Calculations on Zn at a Σ = 5 (001) twist boundary in fcc Rh (substituting for Rh 1.1 Å from the boundary plane, one solute atom per 0.72 nm²) with r2SCAN (remark: this method missed its lab check) yield a segregation energy relative to a substitutional site in bulk Rh (negative = favorable segregation) of -0.21 eV. Calculations on Pt at the coincidence interface of Rh(111) with O-terminated α-quartz SiO2(0001) (one solute atom per 0.81 nm², matched at 13:4 surface cells, rotated by 13.9°, SiO2 strained by -1.5% and -1.5%) with PBEsol (remark: not checked against measurements; an idealized interface, with no sites tried inside the SiO2) yield a segregation energy at the most stable site, relative to a substitutional site in bulk Rh (negative = favorable segregation) of -0.14 eV.